Calculated properties

Q: What does r2SCAN+rVV10 give for C2/m Nb2Se(100) on Pnma SrSnO3(001)?
A: The closest atomic contact across the interface is 2.03 Å and the interfacial dipole is -0.10 eV.

Q: What does r2SCAN with hybrid band edges give for the interface between amorphous Nb0.7Mg0.3O2.05 and 1L-MoS2 (remark: a learned potential made the glass; this method failed its lab check)?
A: The electron injection barrier is 1.201 eV and the hole injection barrier is 2.256 eV.

Q: What does HSE06+SOC give for In0.0625Ga0.9375As0.6875Sb0.3125/In0.5Al0.5As on InP(001)?
A: The barrier height for electrons going from In0.0625Ga0.9375As0.6875Sb0.3125 to In0.5Al0.5As is 0.201 eV, the barrier height for holes going from In0.0625Ga0.9375As0.6875Sb0.3125 to In0.5Al0.5As is 0.623 eV, the computed energy gap of In0.0625Ga0.9375As0.6875Sb0.3125 is 0.605 eV and the computed energy gap of In0.5Al0.5As is 1.429 eV.

Task: estimate the dielectric-dependent PBE0 result for the interface between amorphous Zr0.7Si0.3O1.71N0.19 and 4H-SiC (remark: a learned potential made the glass).
Answer: computed insulator band gap 5.682 eV

Task: estimate the DFT (r2SCAN) result for ZrPt3 on c-BN(001).
Answer: specific interfacial energy 3.96 J m⁻²

Task: estimate the DFT (r2SCAN) result for an interstitial lithium impurity at the film-substrate interface of Si0.5Ge0.5 on Si(111) (1.95×10¹⁴ cm⁻²) (remark: the alloy is an ordered stand-in).
Answer: E(interstitial in Si interior) − E(main interface site) 0.03 eV, energy of the interstitial configuration at the interface, measured from the primary interface site 0.00 eV and E(interstitial in Si0.5Ge0.5 bulk) − E(main interface site) -0.01 eV

Task: estimate the r2SCAN+rVV10 result for Cr(110) bonded to WSi2(101) (remark: this method failed its lab check).
Answer: separation work 4.27 J m⁻², interfacial work of adhesion (bounded above by 2γ of the metal) 4.27 J m⁻² and wetting angle 69 °

Q: What does r2SCAN+rVV10 give for the SiO2/Si(100) interface, model with a dimer (remark: not checked against measurements)?
A: The ion-clamped dielectric constant of the film perpendicular to its plane is 2.09.

Task: estimate the DFT (r2SCAN) result for largely disordered Sc3Al in contact with amorphous HfO2, with 2 O/nm² at the interface (remark: a learned potential made the glass; this method failed its lab check).
Answer: eWF 3.387 eV

Q: What does r2SCAN+rVV10 give for the P41212 SiO2(001)/Fm-3m ZrN(100) interface (remark: an idealized interface; this method failed its lab check)?
A: The inverse interfacial capacitance density in the optical limit is 3.0 m²/F and the ΔEOT in the optical (ion-clamped) limit is 1.0 Å.

Q: What does r2SCAN+rVV10 with HSE06 band edges give for Pm-3m TlBr(110) with a Pnma GeS(100) overlayer?
A: The barrier height for holes going from GeS to TlBr is 0.62 eV and the barrier height for electrons going from TlBr to GeS is 0.45 eV.

Q: What does r2SCAN+rVV10 with HSE06 band edges give for C2/c Nb2O5(100) on P3121 GeO2(10-10)?
A: The barrier height for holes going from Nb2O5 to GeO2 is 1.25 eV and the barrier height for electrons going from GeO2 to Nb2O5 is -0.08 eV.